HSE06 run on w-AlN, interstitial N next to interstitial N, charge +1, spin 1/2, about C1 symmetry, nucleus: Al with 4 N at 1.85 to 1.88 Å, 2.91 Å from the atom with the most spin (remark: the isotropic part lacks core polarization) finished: isotropic hyperfine parameter a for ²⁷Al = 17.0 MHz, ²⁷Al dipolar hyperfine coupling b (A∥ = a_iso + 2b) = 2.16 MHz